Calculated properties

## Si(111), with one H on each top Si atom, etch step (*Si)GeH2Cl → *SiCl + GeH2(g) (GeH2 leaving), 1.15 nm² cell
r²SCAN+rVV10 results
remark: the saddle covers only part of the step
ΔZPE of the barrier: -0.07 eV

## polar Pca2₁ phase of ZrO$_2$ with 6.25 cat.% Ge, (001) film at -3% biaxial strain, one quasi-random Zr30Ge2O64 cell, single domain, axis 1 the long one and 3 along the polarization as counted from fluorite
PBEsol results
remark: not checked against measurements
stiffness tensor element c$_{11}$: 423 GPa
stiffness tensor element c$_{22}$: 369 GPa
stiffness tensor element c$_{33}$: 408 GPa
stiffness tensor element c$_{23}$: 154 GPa
stiffness tensor element c$_{13}$: 135 GPa
stiffness tensor element c$_{12}$: 197 GPa

## hexagonal LaI (lanthanum monoiodide) [P6$_3$/mmc, hexagonal], r2SCAN structure
HSE06 + Boltzmann transport with a constant mean free path results
remark: not checked against measurements; the structure isn't fully relaxed; without dispersion, so weakly bound layers or chains may lie too far apart
transverse orbital magnetoresistance ratio averaged over three axes for field times mean free path of 100 T nm: 4.5 %
transverse orbital magnetoresistance ratio averaged over three axes for field times mean free path of 1000 T nm: 170 %
longitudinal Lorentz-force magnetoresistance Δρ/ρ$_0$ (three-axis mean, B × mean free path = 100 T nm): 1.6 %
longitudinal Lorentz-force magnetoresistance Δρ/ρ$_0$ (three-axis mean, B × mean free path = 1000 T nm): 26 %

## gas-phase reaction Al(CH2CHCH2)(CH3)2 → Al(CH3)2 + CH2CHCH2
a collision-limit estimate on CCSD(T)//PBE0-D3(BJ) with Lindemann falloff results
remark: not checked against measurements; the program warned about an electronic state
log10 of the upper-bound first-order rate constant (s⁻¹) at 300 °C under 100 Pa of N$_2$: -7.4

## gas-phase ion-pair formation e⁻ + LuMe → Lu⁺ + CH3⁻ + e⁻
CCSD(T)//ωB97X-D3(BJ) results
remark: not checked against measurements
minimum energy thermochemically required for the reaction at 0 K: 8.31 eV

## clean (0001) facet of Ru, (2,4-dimethylpentadienyl)(ethylcyclopentadienyl)ruthenium adsorbed on a full inhibitor layer of (dimethylamino)trimethylsilane (bound by SiMe3(NMe2) → SiC5H14N* + ½ H2; 1.9 per nm²), 1.57 nm² cell
optB88-vdW//r²SCAN+rVV10 results
remark: not checked against measurements
energy of molecular adsorption, with negative values meaning bound: -0.84 eV

## wurtzite AlN with In on 50% of the cation sites, stress-free, one quasi-random Al24In24N48 cell, lowest unconstrained path found for polarization reversal in 48 formula units
HSE06 on r²SCAN+rVV10 geometries results
remark: not checked against measurements
ferroelectric switching energy barrier: 89.0 meV per formula unit

## reaction CoCp2(g) + 5 H2(g) → Co(s) + 2 CH3CHCH2(g) + 2 C2H4(g)
ωB97M(2) with measured sublimation enthalpies results
remark: the same calculation in ωB97M-V missed its lab check
ΔH$_{rxn}$(298 K): -0.41 eV

## alpha-quartz germanium dioxide [P3$_1$21, trigonal], Ta interstitial
DD-RSH-CAM results
remark: a lower state may be missing; spin-orbit coupling matters here, and is left out; less sure for a partly filled d or f shell; an unsure finite-size correction; the host's gap may be too wide; this method missed its lab check
transition level (3+/5+) above E$_v$: 2.91 eV
transition level (3+/5+) below E$_c$: 5.76 eV

## amorphous Si$_3$N$_4$ film surface with NH$_2$ and NH site densities of 4.3 and 4.3 nm⁻², respectively, reaction Ru(tmm)(CO)3 → Ru(tmm)(CO)2* + CO (Ru(tmm)(CO)3 = tricarbonyl(trimethylenemethane)ruthenium), 1.16 nm² cell
ωB97M-V//r²SCAN+rVV10 results
remark: r2SCAN+rVV10 missed its lab check on barriers; its edge-sharing tetrahedra may be unusually reactive; one patch of a glass that a learned potential made; the slab has a lower form
activation barrier relative to the adsorbed state: 1.57 eV
E$_{TS}$ − E(separated reactants): 0.85 eV

## beta-Ga2O3 [C2/m], vacancy of O next to interstitial H, on the O site with 3 Ga neighbours at a mean 1.91 Å, net spin 0 μB at charge +3 and 1 μB at charge +2, in a metastable form at charge +3
HISS results
remark: it has rearranged away from the named sites; one charge is never the lowest (negative U); the pair isn't bound at some charges; one vibration describes it poorly; the host also self-traps holes; such barriers missed their lab check, and real ones can be far lower
height of the crossing point above the initial-state minimum in the configuration coordinate diagram, hole capture at q = +2: 0.35 eV

## aqueous Ge-O scission with H$_2$O$_2$ as the etching species (no O-O cleavage, GeCl$_3$-OGeH$_3$ cluster for GeO$_2$), 3 further explicit waters, etchant at 1 mol/L, associative path
PBE0-D3(BJ)/SMD//B3LYP-D4 results
remark: this method missed its lab check; in ωB97M-V/SMD it lies below a neighboring minimum, so is no barrier from that side
G$_{rel}$ (TS5, H transfer, 25 °C, zero at separated reactants): 58.0 kJ mol⁻¹
Gibbs energy of the sixth transition state relative to the separated reactants (H transfer, 25 °C): 54.5 kJ/mol

## dissociation of adsorbed NH$_2$NH into adsorbed NH$_2$N and H on Mo(321)
non-spin-polarized r²SCAN+rVV10//rev-vdW-DF2 in VASP results
remark: the same calculation in rev-vdW-DF2 missed its lab check; these minima needn't be the lowest
intrinsic forward barrier from the minimum immediately before the transition state: 0.796 eV
E$_{TS}$ − E(local minimum just after the TS): 0.995 eV

## Si(OH)$_3$(OS(O)$_2$(OH)) → Si(OH)$_3$(OP(O)(OH)$_2$) step in water (H$_3$PO$_4$ consumed, H$_2$SO$_4$ produced), undissociated molecules at 1 mol/L in pure water, no explicit solvent
ωB97M-V/SMD//B3LYP-D4 results
remark: checked against only a few measurements
ΔG$_{rxn}$ at 25 °C: -7.0 kJ mol⁻¹
ΔE$_{elec}$ of reaction: -8.0 kJ mol⁻¹

## hexagonal RuHfP
r2SCAN results
remark: not checked against measurements; the lattice has imaginary phonons at 295 K in one or more functionals
percentage P s character of the projected density of states at the Fermi level: 1 %
PDOS_P-p(E$_F$)/ΣPDOS(E$_F$): 9 %
PDOS_P-d(E$_F$)/ΣPDOS(E$_F$): 1 %

## reaction Ti(CH3)2Cp2(g) + 4 SiHCl3(g) + 4 H2(g) → TiSi2(s) + 2 SiCl4(g) + 6 C2H4(g) + 4 HCl(g)
RPBE//rev-vdW-DF2 results
remark: this method missed its lab check, putting depositions too far uphill
ΔE$_{elec}$ of reaction: 2.72 eV
Gibbs reaction energy at 200 °C, all gases at 1 bar each: 0.63 eV
Gibbs reaction energy at 300 °C, all gases at 1 bar each: 0.11 eV
Gibbs reaction energy at 400 °C, all gases at 1 bar each: -0.38 eV

## the gas-phase ion-pair formation e⁻ + SiHF2Br → SiHF2⁺ + Br⁻ + e⁻
CCSD(T)//ωB97X-D3(BJ) results
remark: not checked against measurements
minimum energy thermochemically required for the reaction at 0 K: 9.30 eV

## bare RuAl(110), surface Ru atom (bonded to 6 Al and 4 Ru, and to 2 C of the adsorbate; 0.2 Å above the adsorbate-free surface's top heavy atom; one of 2 alike) beside intact adsorbed Cr(CO)6, coverage 1.00 per nm²
r²SCAN+rVV10 results
remark: at best metastable, as a reacted form is lower
Ru-Al bond length (min): 2.61 Å
Ru-Al bond length (max): 2.74 Å
shortest Ru–Ru bond length: 2.92 Å
maximum bond distance r$_{max}$(Ru–Ru): 3.12 Å
minimum Ru–C bond distance to the adsorbed species: 2.12 Å
d$_{max}$(Ru–C_ads): 2.13 Å

## In-Ga-Zn oxide (amorphous, 1:3:6 metal atomic ratio), Zn atom (neighbours O at 1.84, 1.91 and 1.95 Å; nearest metal Zn at 2.90 Å; 2.45 Å from the defect) at an O vacancy (charge +2; the missing O was bonded to 1 In, 1 Ga and 1 Zn; nearest metals Ga at 2.3 Å, Zn at 2.4 Å, In at 2.5 Å, Ga at 2.7 Å and Zn at 3.2 Å)
r2SCAN results
remark: such values missed their lab check; a learned potential made the glass
⁶⁷Zn quadrupole coupling constant (C_Q): 47.8 MHz
quadrupole asymmetry parameter η: 0.61

## SiN(C(CH$_3$)(NCH$_3$))(CH$_3$)* → Me-amd* + Si* on Ni(111), Me-amd: N,N'-dimethylacetamidinate
optB88-vdW//rev-vdW-DF2 results
remark: not checked against measurements
reaction energy with each species adsorbed separately: 0.12 eV

## bond-breaking step that turns adsorbed AlCl₂I into adsorbed AlClI plus chlorine adatom on Al/Rh-terminated RhAl(110)
optB88-vdW//rev-vdW-DF2 results
remark: the same calculation in rev-vdW-DF2 missed its lab check; a pose with a barely broken bond is lower; the saddle has no imaginary mode on a rigid slab; the top lies below the separated reactants or products
activation energy from the adsorbed reactant: 0.04 eV

## the sublimation Cu4(C6H15SSi)4(s) → Cu4(C6H15SSi)4(g) (C6H15SSi has SMILES CC(C)(C)[Si](C)(C)[S-]), molecular crystal, space group P-1, 2 formula units per primitive cell
rev-vdW-DF2 results
remark: this method missed its lab check on differences between like compounds; this functional's sublimation energies depend on the pseudopotentials
static sublimation energy without vibrational contributions: 201.3 kJ mol⁻¹
molar enthalpy of sublimation at T = 298 K, taken as the electronic sublimation energy minus 2RT: 196.3 kJ mol⁻¹
cohesive energy of the crystal relative to unrelaxed molecules: 234.2 kJ mol⁻¹
intramolecular energy change on going from the crystal conformation to the relaxed gas-phase conformation: -32.9 kJ mol⁻¹

## amorphous Al$_2$O$_3$ with one added Ir atom, charge 0, mean over cells' lowest sites
r2SCAN results
remark: not checked against measurements; a learned potential made the glass
solution energy referenced to bulk Ir: 4.38 eV
solution energy relative to a free iridium atom: -2.73 eV

## gas-phase DI channel e⁻ + ZrH$_2$F$_2$ → 2e⁻ + ZrH$_2$F⁺ + F
PBE0-D3(BJ)//ωB97X-D3(BJ) results
remark: not checked against measurements
minimum energy thermochemically required for the reaction at 0 K: 14.31 eV